Calculations on the reaction RuF5* → RuF4* + F* on Ru/Si-terminated CsCl-type RuSi(110) precovered with 14.4 Si per nm² (0.97 nm² cell) with optB88-vdW//rev-vdW-DF2 (remark: the same calculation in rev-vdW-DF2 missed its lab check on clean surfaces' barriers; no saddle was found on the path; the clean surface's value is doubtful; further bonds break past the saddle) yield an E$_{max}$(covered) − E$_{max}$(clean) along the proposed path, each referenced to the gas of -1.78 eV. With optB88-vdW//rev-vdW-DF2, we obtain for AlClI$_2$* → AlI$_2$* + Cl* on Al/Co-terminated CoAl(110) with 6.6 Cl per nm² already adsorbed (lateral cell area: 0.91 nm²) (remark: the same calculation in rev-vdW-DF2 missed its lab check on clean surfaces' barriers; the program warned about an electronic state; the layer rearranges into a higher form than its reference, and a lower one may exist; no saddle was found on the path) an E$_{max}$(covered) − E$_{max}$(clean) along the proposed path, each referenced to the gas of 2.00 eV. Calculations on dissociation of adsorbed SiH$_4$ into SiH$_3$* and H* on Si-terminated NbSi$_2$(10$\bar{1}$2) bearing 7.8 CH$_3$O per nm² (lateral cell area: 1.53 nm²) with RPBE//rev-vdW-DF2 (remark: the surface itself rearranges; the layer rearranges into a higher form than its reference, and a lower one may exist; no saddle was found on the path; it binds differently on the clean surface) yield an E$_{max}$(covered) − E$_{max}$(clean) along the proposed path, each referenced to the gas of 1.48 eV.